{"compound": "PtCaSi3", "space_group": "I4mm", "method": "r2SCAN", "averaged Ca self-IFC [N/m]": 67, "averaged Pt self-IFC [N/m]": 215, "averaged Si self-IFC [N/m]": 134}
{"compound": "Sb4Se3S3", "space_group": "P2_1/m", "method": "r2SCAN+rVV10", "averaged Sb self-IFC [N/m]": 106, "averaged Se self-IFC [N/m]": 96, "averaged S self-IFC [N/m]": 91}
{"compound": "Ni2WSe4", "space_group": "I-42m", "method": "r2SCAN+rVV10", "averaged Ni self-IFC [N/m]": 124, "averaged W self-IFC [N/m]": 395, "averaged Se self-IFC [N/m]": 158}
{"compound": "scandium dihydrogen phosphate", "space_group": "R3c", "method": "r2SCAN", "averaged Sc self-IFC [N/m]": 295, "averaged H self-IFC [N/m]": 253, "averaged P self-IFC [N/m]": 1078, "averaged O self-IFC [N/m]": 441}
{"compound": "PtTe2F", "space_group": "C2/m", "method": "r2SCAN+rVV10", "averaged Pt self-IFC [N/m]": 207, "averaged Te self-IFC [N/m]": 159, "averaged F self-IFC [N/m]": 62}
{"compound": "aluminum nitride", "space_group": "R3m", "method": "r2SCAN", "averaged Al self-IFC [N/m]": 353, "averaged N self-IFC [N/m]": 347}
{"compound": "Sr2GeTe2S2", "space_group": "P2_1/m", "method": "r2SCAN+rVV10", "averaged Sr self-IFC [N/m]": 56, "averaged Ge self-IFC [N/m]": 219, "averaged Te self-IFC [N/m]": 75, "averaged S self-IFC [N/m]": 119}
{"compound": "β-lanthanum disulfide", "method": "r2SCAN", "averaged La self-IFC [N/m]": 119, "averaged S self-IFC [N/m]": 109}
{"compound": "Ca2NbO3N", "space_group": "Cmc21", "method": "r2SCAN", "averaged Ca self-IFC [N/m]": 141, "averaged Nb self-IFC [N/m]": 523, "averaged O self-IFC [N/m]": 172, "averaged N self-IFC [N/m]": 273}
{"compound": "Sr2SiTe2S2", "space_group": "P2_1/m", "method": "r2SCAN+rVV10", "averaged Sr self-IFC [N/m]": 57, "averaged Si self-IFC [N/m]": 252, "averaged Te self-IFC [N/m]": 85, "averaged S self-IFC [N/m]": 134}
{"compound": "Be5Pt", "space_group": "F-43m", "method": "r2SCAN", "averaged Pt self-IFC [N/m]": 225, "averaged Be self-IFC [N/m]": 158}
{"compound": "black zinc diphosphide", "method": "r2SCAN", "averaged Zn self-IFC [N/m]": 119, "averaged P self-IFC [N/m]": 215}